{"compound": "rhombohedral K2LuTlI6", "space_group": "R3, no. 146", "method": "r2SCAN", "average electron effective mass [mₑ]": 0.71}
{"compound": "monoclinic Mg3ZnS2SeTe", "space_group": "Pm, no. 6", "method": "r2SCAN", "average electron effective mass [mₑ]": 0.22}
{"compound": "rhombohedral KGeAs", "space_group": "R3m, no. 160", "method": "PBEsol", "average electron effective mass [mₑ]": 0.08}
{"compound": "SrSnTe2", "space_group": "R-3m", "method": "rSCAN", "average electron effective mass [mₑ]": 0.22}
{"compound": "monoclinic ordered Cs0.2Na0.8H", "space_group": "C2/m, no. 12", "method": "SOGGA", "average electron effective mass [mₑ]": 0.71}
{"compound": "monoclinic CsRbKAt3", "space_group": "C2/m, no. 12", "method": "PBEsol", "average electron effective mass [mₑ]": 0.27}
{"compound": "monoclinic SrAgI2Br", "space_group": "C2, no. 5", "method": "PBEsol+D3(BJ)", "average electron effective mass [mₑ]": 0.25}
{"compound": "monoclinic CsRbGa2S4", "space_group": "C2, no. 5", "method": "PBEsol", "average electron effective mass [mₑ]": 0.31}
{"compound": "In2GaAl2P5", "space_group": "I-4m2", "method": "HLE17", "average electron effective mass [mₑ]": 0.16}
{"compound": "rhombohedral B3Al4P3As4", "space_group": "R3m, no. 160", "method": "r2SCAN", "remark": "doubtful", "average electron effective mass [mₑ]": 0.32}
{"compound": "monoclinic Rb3TaTeSePo2", "space_group": "Cm, no. 8", "method": "MVS", "average electron effective mass [mₑ]": 1.02}
{"compound": "tetragonal Al2SnS", "space_group": "I-42d, no. 122", "method": "PBEsol", "average electron effective mass [mₑ]": 0.30}